Calculated properties

DFT-PBEsol gives rock-salt LiCl [Fm-3m] (+2% biaxial strain in the (001) plane) a conduction-band effective mass of 0.46 mₑ.

DFT (LDA) gives orthorhombic In2B2N3P [Pmm2] (under 2 GPa) a conduction-band effective mass of 0.25 mₑ.

DFT-PBEsol gives TaVMoO8 [Cm] (-3% biaxial strain in the (100) plane) a conduction-band effective mass of 1.14 mₑ.

GFN1-xTB (tight binding) predicts that monoclinic ZrS2 [P21/c] (ε_biax = -1.6% in the (010) plane) (remark: doubtful) has a conduction-band effective mass of 2.69 mₑ.

revTPSS gives monoclinic MnSiCO [Cm] (ε_biax = +0.75% in the (001) plane) a conduction-band effective mass of 1.21 mₑ.

DFT (r2SCAN) predicts that orthorhombic Mg3Hf2O7 [Cmc21] (ε_biax = +4.5% in the (001) plane, all other strains zero) has a conduction-band effective mass of 0.40 mₑ.

LAK gives rhombohedral ordered Mg0.6Zn0.4O [R-3m] (under 4 GPa) a conduction-band effective mass of 0.37 mₑ.

WC gives tetragonal ordered Rb0.5Na0.5H [P4/mmm] a conduction-band effective mass of 0.48 mₑ.

DFT (r2SCAN) predicts that tetragonal SrTiO3 [P4mm] has a conduction-band effective mass of 0.62 mₑ. Measurements on SrTiO3 (phase not stated) find an electron mass of 4.9 m_e (5.3e+20 carriers per cm³, 4.2 K, density-of-states, all ellipsoids, n-type hydrogen-reduced, magnetic susceptibility).

PBE+D3(BJ) predicts that Ga2SeS [P3m1] (-3% biaxial strain in the (0001) plane) (remark: doubtful) has a conduction-band effective mass of 0.61 mₑ.

DFT (r2SCAN) gives cubic RbPbBr3 a conduction-band effective mass of 0.22 mₑ.

optB88-vdW gives trigonal ordered In0.5Al0.5As [P3m1] ([0001] axis strained uniaxially by +1.2%) a conduction-band effective mass of 0.04 mₑ.

DFT (LDA) gives rhombohedral ordered AlP0.5As0.5 [R3m] (+3% uniaxial deformation along [0001], cell otherwise fixed) a conduction-band effective mass of 0.33 mₑ.

DFT-PBE predicts that orthorhombic ordered Sn0.25Ge0.75O2 [Cmmm] (-4.5% uniaxial deformation along [001], cell otherwise fixed) has a conduction-band effective mass of 0.24 mₑ.

DFT-PBE predicts that GeSi3 [Pmm2] (at 3 GPa) (remark: doubtful) has a conduction-band effective mass of 0.32 mₑ.

DFT-PBEsol gives orthorhombic Pb3HfSn2O9 [Cmmm] (remark: doubtful) a conduction-band effective mass of 0.30 mₑ.

rev-vdW-DF2 predicts that Ge4SSe3 [Pm] (-2% biaxial strain in the (001) plane) has a conduction-band effective mass of 0.22 mₑ.

PBEsol+U gives cubic Pb2SnTiO6 [Fm-3m] a conduction-band effective mass of 0.28 mₑ.

MS2 predicts that BaCaTi2O6 [P4mm] (+1.5% biaxial strain in the (001) plane) has a conduction-band effective mass of 0.71 mₑ.

DFT-PBEsol predicts that monoclinic Ag2Nb8O21 [C2/m] has a conduction-band effective mass of 1.47 mₑ.

DFT-PBE predicts that WSeO6 [P21] has a conduction-band effective mass of 0.84 mₑ.

DFT (LDA) gives trigonal HfSiC2 [P3m1] a conduction-band effective mass of 0.70 mₑ.

r2SCAN+rVV10 predicts that tetragonal ZnSn3O4 [P4mm] (remark: doubtful) has a conduction-band effective mass of 0.52 mₑ.

GFN1-xTB (tight binding) gives trigonal ordered Sn0.125Si0.875C [P3m1] a conduction-band effective mass of 0.74 mₑ.